According to HISS + transition-state theory with r2SCAN prefactors, an interstitial N2 molecule in amorphous In-Ga-Zn oxide (In:Ga:Zn = 1:2:1) (averaged over void-adjacent sites) (remark: a learned potential made the glass; not checked against measurements; a lower hop is often missed; one hop doesn't show how mobile it is) has a log10 of the hop frequency (s⁻¹) of N2 over its lowest migration barrier at 100 °C, q = 0 of -17.4, a log10 of the hop frequency (s⁻¹) of N2 over its lowest migration barrier at 250 °C, q = 0 of -8.8 and a log10 of the hop frequency (s⁻¹) of N2 over its lowest migration barrier at 400 °C, q = 0 of -4.1. According to HSE06 (relaxed in HSE06) + transition-state theory with r2SCAN prefactors, O at an interstitial site in amorphous In-Ga-Zn oxide (In:Ga:Zn = 1:3:2 at. ratio) (per-site values, averaged) (remark: a learned potential made the glass; not checked against measurements; it may sooner change its charge at some sites; a lower hop is often missed) has a log10 Γ for the lowest-barrier hop of the extra oxide ion, Γ in s⁻¹, q = -2, 100 °C of 0.3, a log10 Γ for the lowest-barrier hop of the extra oxide ion, Γ in s⁻¹, q = -2, 250 °C of 3.9 and a log10 Γ for the lowest-barrier hop of the extra oxide ion, Γ in s⁻¹, q = -2, 400 °C of 5.9. At the DD-PBE0 + transition-state theory with r2SCAN prefactors level, O at an interstitial site in amorphous In-Ga-Zn oxide (In:Ga:Zn = 1:3:6 at. ratio) (per-site values, averaged) (remark: a learned potential made the glass; not checked against measurements; it may sooner change its charge at some sites; a lower hop is often missed) shows a log10 Γ for the lowest-barrier hop of the extra oxide ion, Γ in s⁻¹, q = -2, 100 °C of 2.0, a log10 Γ for the lowest-barrier hop of the extra oxide ion, Γ in s⁻¹, q = -2, 250 °C of 5.1 and a log10 Γ for the lowest-barrier hop of the extra oxide ion, Γ in s⁻¹, q = -2, 400 °C of 6.8. According to HSE06 + transition-state theory with r2SCAN prefactors, F at an interstitial site in amorphous In-Ga-Zn oxide (In:Ga:Zn = 2:1:2 at. ratio) (per-site values, averaged) (remark: a learned potential made the glass; not checked against measurements; a lower hop is often missed; one hop doesn't show how mobile it is) has a log10 of the lowest-barrier hop rate per second, charge -1, F moving to another site, at 100 °C of 2.6, a log10 of the lowest-barrier hop rate per second, charge -1, F moving to another site, at 250 °C of 5.6 and a log10 of the lowest-barrier hop rate per second, charge -1, F moving to another site, at 400 °C of 7.3.